We ran DFT-PBEsol on Sn on the Mo site in hexagonal VMoN₂ (P6̄m2) (substitution level 1/8) and found that its unit cell dimension a is 2.791 Å, its c-axis length is 11.02 Å, its mean dopant–neighbour distance over the 6 closest atoms is 2.298 Å and its volumetric strain based on volume per atom is 1.994 %.
When zinc-blende SnGe is calculated with DFT (LDA), the unit cell dimension a is 6.047 Å, the density ρ is 5.747 g/cm³, the average nearest-neighbor distance is 2.618 Å and the average distance d_avg from Sn to the 4 nearest atoms is 2.618 Å.
We ran DFT-PBE on Al on the Cd site (site 2 of 3) in trigonal CdZnO₂ (P3m1) (substitution level 1/12) and found that its unit cell dimension a is 3.428 Å, its c-axis length is 16.82 Å, its mean dopant–neighbour distance over the 4 closest atoms is 1.810 Å and its volumetric strain based on volume per atom is -1.621 %.
When In substituting for Zn in ZnSnAs2 (P-4m2) (1 in 8) is calculated with DFT-PBE, the unit cell dimension a is 4.255 Å, the c-axis length is 5.937 Å, the mean dopant–neighbour distance over the 4 closest atoms is 2.668 Å and the volumetric strain based on volume per atom is 2.402 %.
We ran PBE+D3(BJ) on Br on the S site in trigonal Ga₄TeSSe₂ (P3m1) (substitution level 1/4) and found that its unit cell dimension a is 3.856 Å, its c-axis length is 15.82 Å, its mean dopant–neighbour distance over the 3 closest atoms is 2.687 Å and its volumetric strain based on volume per atom is 1.861 %.
When trigonal PdTeSe (P3m1) is calculated with DFT (LDA), the unit cell dimension a is 3.876 Å and the c-axis length is 4.846 Å.
We ran DFT-PBEsol on a two-dimensional structure of WAsBr (+2% in-plane biaxial strain) and found that its unit cell dimension a is 3.305 Å and its thickness t measured between outermost atomic centres is 3.484 Å.
We ran DFT (LDA) on Ga on the Si site in tetragonal SnSi₄Ge₅ (I4̄) (substitution level 1/12) and found that its unit cell dimension a is 8.898 Å, its c-axis length is 5.598 Å, its mean dopant–neighbour distance over the 4 closest atoms is 2.422 Å and its volumetric strain based on volume per atom is 0.470 %.
We ran r²SCAN+D3(BJ) on Sn9Se16Cl2 (R3m) (far pair) and found that its unit cell dimension a is 11.53 Å, its c-axis length is 18.30 Å and its shortest Cl–Cl distance is 6.095 Å.
We ran DFT-PBE on Zr on the Sn site (site 1 of 2) in a sheet of Sn₃Se₂S₄ (substitution level 1/12) and found that its unit cell dimension a is 6.505 Å, its lattice constant b is 11.28 Å, its thickness t measured between outermost atomic centres is 3.287 Å, its mean dopant–neighbour distance over the 6 closest atoms is 2.650 Å and its ΔA_atom/A_atom is 0.114 %.
When trigonal GdLaO₃ (P3m1) is calculated with DFT-PBEsol, the unit cell dimension a is 3.810 Å, the c-axis length is 5.931 Å, the density ρ is 7.662 g/cm³, the average nearest-neighbor distance is 2.335 Å and the minimum atomic pair distance r_min is 2.244 Å.
When trigonal MgCdZn₂Se₄ (P3m1) is calculated with DFT-PBEsol, the unit cell dimension a is 4.108 Å, the c-axis length is 13.55 Å, the density ρ is 4.892 g/cm³, the average nearest-neighbor distance is 2.485 Å and the average distance d_avg from Se to the 4 nearest atoms is 2.526 Å.
When monoclinic SnGeTe₂ (Cm) is calculated with DFT-PBEsol, the unit cell dimension a is 7.499 Å, the lattice constant b is 4.293 Å, the c-axis length is 7.469 Å, the density ρ is 6.536 g/cm³, the average nearest-neighbor distance is 2.919 Å and the conventional unit cell angle β is 109.3 degrees.
When tetragonal RbCdScN₂ (P4̄m2) is calculated with DFT-PBE, the unit cell dimension a is 4.033 Å and the c-axis length is 6.715 Å.
We ran DFT-PBEsol on Pb on the Bi site in tetragonal LuNiBi (I4̄m2) (-1% (001) epitaxial strain, dopant fraction 1/8) and found that its unit cell dimension a is 4.413 Å, its c-axis length is 6.360 Å, its mean dopant–neighbour distance over the 4 closest atoms is 2.729 Å and its volumetric strain based on volume per atom is 0.204 %.
When InCu7O4 (P2/m) is calculated with DFT-PBEsol, the unit cell dimension a is 4.267 Å, the lattice constant b is 5.712 Å and the c-axis length is 6.854 Å.
We ran DFT-PBE on Se on the P site in orthorhombic Ru₂PSb (Pmn2₁) (Se doping level: 25%) and found that its unit cell dimension a is 3.484 Å, its lattice constant b is 5.931 Å, its c-axis length is 6.474 Å, its mean dopant–neighbour distance over the 6 closest atoms is 2.612 Å and its volumetric strain based on volume per atom is 4.872 %.
We ran DFT-PBEsol on PtAu (P4/mmm) and found that its unit cell dimension a is 2.811 Å and its c-axis length is 12.14 Å.
We ran DFT-r2SCAN on tetragonal Cd₃S₂Se (I4/mmm) and found that its unit cell dimension a is 3.923 Å and its c-axis length is 16.59 Å.
We ran DFT-r2SCAN on In on the Sn site (4-fold site) in monoclinic Sn₂Si₄C₅Ge (Pm) (substitution level 1/4) and found that its unit cell dimension a is 4.617 Å, its lattice constant b is 3.179 Å, its c-axis length is 10.81 Å, its mean dopant–neighbour distance over the 2 closest atoms is 2.355 Å and its volumetric strain based on volume per atom is -0.166 %.
When rhombohedral ScSbSeTe₂ (R3m) is calculated with PBE+D3(BJ), the unit cell dimension a is 4.056 Å, the c-axis length is 29.20 Å, the density ρ is 5.997 g/cm³, the average nearest-neighbor distance is 2.861 Å and the mean spacing of neighbouring layers is 9.735 Å.
When a sheet of Sn3ZnO4 is calculated with DFT-PBEsol, the unit cell dimension a is 4.008 Å, the lattice constant b is 7.283 Å, the average nearest-neighbor distance is 2.086 Å, the thickness t measured between outermost atomic centres is 2.392 Å and the average distance d_avg from Zn to the 4 nearest atoms is 1.997 Å.
When GeSb2S2Te2 (R3m) is calculated with rev-vdW-DF2, the unit cell dimension a is 4.096 Å and the c-axis length is 38.93 Å.
We ran DFT (LDA) on Co4NiSi10 (C2/m) and found that its unit cell dimension a is 6.467 Å, its lattice constant b is 3.733 Å and its c-axis length is 15.41 Å.